Q: What does r2SCAN+rVV10 give for the reaction Si2H5* → SiH2* + SiH3* (decomposition of an adsorbed fragment; the group's SiH3 moves to a surface Ge atom that is bonded to its site, and its Si atom bonds to a surface Ge atom that is bonded to its site) at neighbouring atoms of two dimers in one row (Ge-Si2H5 and Ge-H) on otherwise clean Ge(001)-(2×1) surface (periodic surface cell, 2.56 nm²)?
A: The distance between Si and Ge at the transition state, the shorter of two bonds the reaction forms is 2.75 Å, the TS bond distance Si-Ge, longer of the two bonds formed in the reaction is 2.78 Å, the d(Si–Si) at the TS (bond cleaved) is 2.52 Å and the lower-bound estimate of the transition structure's imaginary frequency is 77 cm^-1.